crystal & space group & theory & heat of formation [eV/atom] \\
\hline
Sc$_{3}$CuAl$_{3}$Ge$_{2}$ & P$\bar{6}$2m & PET-OMAD-S (machine-learned potential) & -0.69 \\